First-principles data

PtPd5Ag4 (P4/mmm), (110) surface, 7.9 Å film by OFR2 → E_vac − EF 4.81 eV
Mg4CoRh3Si2 (Amm2) by HSE06 (remark: doubtful: it includes the strain energy of another functional's geometry) → formation energy referenced to the P4/mbm phases of Mg₂Co₂Si and Mg₂Rh₂Si 7.423 meV per atom
Y₂NBi, (100)-oriented film, ≈11-Å-thick layer with the outermost Y substituted by Al, indices in the ordered crystal's lattice basis by HSE06 → calculated bandgap 0.00 eV
RbCl₂F (No. 8), (010)-oriented surface, film thickness 6.9 Å by r²SCAN → electron affinity (EA) 3.46 eV